Computed values

In2O3 (amorphous), O atom (bonded to 4 In; 2.59 Å from the defect) at interstitial H (charge -1; as H on metal; nearest metals In at 1.8 Å, In at 2.0 Å, In at 2.5 Å, In at 3.3 Å and In at 3.7 Å) by HSE06 on r²SCAN geometries (remark: such values missed their lab check; a learned potential made the glass; usually not the lowest form at this charge) -> ¹⁷O C_Q -2.25 MHz
grain-boundary Ti in fcc Cu (Σ27 symmetric tilt, (115) plane, [1-10] axis), solute swapped for a Cu atom 0.3 Å from the plane of the boundary, one per 1.00 nm² of boundary area by r2SCAN meta-GGA (remark: this method missed its lab check) -> ΔE_seg (bulk Cu substitutional reference, negative = exothermic segregation) 0.02 eV
a-InGaZnO (In:Ga:Zn = 1:1:4), O atom (bonded to 4 Zn; 3.23 Å from the defect) at interstitial H (charge -1; as H on metal; nearest metals Zn at 1.7 Å, In at 2.0 Å, Zn at 2.4 Å, Zn at 3.1 Å and Ga at 3.3 Å) by r2SCAN meta-GGA (remark: not checked against measurements; a learned potential made the glass; usually not the lowest form at this charge; without the cell's charged background, about 0.2 eV higher per unit of positive charge; with the core hole its sign may differ) -> O 1s BE shift (initial state only) vs. mean O BE of the defect-free film 0.03 eV, initial-state O 1s core-level binding energy shift relative to the same atom in the defect-free structure 0.17 eV
tetragonal KNbO3 with a 180° domain wall parallel to (100), at -3% biaxial strain perpendicular to the polar axis by DFT (PBEsol) (remark: the same calculation in r2SCAN+rVV10 missed its lab check) -> domain wall width 2ξ from a tanh fit 2.0 Å
isolated slab of 6 cation layers cut parallel to the (001) plane of β-Ga2O3 (space group C2/m), 2×1 slab supercell, top and bottom each binding 1 NH3 per 37 Å² cell, (hkl) in the 12.2 × 3.0 × 5.8 Å setting by r²SCAN+rVV10 (remark: not checked against measurements; sensitive to the arrangement of H; the k-mesh can miss a band edge) -> ionization energy averaged over both surfaces 6.28 eV, mean of the top- and bottom-surface EAs 3.54 eV, calculated electronic band gap (counting any surface states) 2.73 eV
Si(001)-(2×1) with no spectator adsorbates around the reaction site, reaction SiHCl2* → SiHCl* + Cl* (decomposition of an adsorbed fragment; the group's Cl moves to a surface Si atom that is three or more bonds from its site, and its Si atom bonds to a surface Si atom that is two bonds from its site) at the two atoms of one dimer (Si-SiHCl2 and Si-H), in-plane supercell area 2.36 nm² by HSE06-D3(BJ)//r²SCAN+rVV10 (remark: r2SCAN+rVV10 missed its lab check on barriers; a state with two lone dangling bonds may have a lower, spin-polarized form) -> activation energy from the start of the reaction path 0.71 eV, Ea,rev 1.26 eV, overall kinetic barrier (largest cumulative energy climb between any state and a later one) 0.71 eV
the gas-phase dissociation Ge(OAc)2⁺ → Ge(OAc) + OAc⁺ (rearranged) by ωB97M-V//ωB97X-D3(BJ) (remark: not checked against measurements) -> dissociation energy at 0 K 3.17 eV
amorphous InGaZnO4 (cooled at 270 K/ps), In atom (bonded to 5 O; 3.77 Å from the defect) at an O vacancy (charge +2; the missing O was bonded to 2 In and 1 Ga; nearest metals In at 2.6 Å, In at 2.6 Å, Zn at 2.8 Å, In at 2.9 Å and Ga at 3.1 Å) by LAK on r²SCAN geometries (remark: such values missed their lab check, which had only other elements; a learned potential made the glass) -> ¹¹⁵In NMR quadrupolar coupling parameter C_Q 104 MHz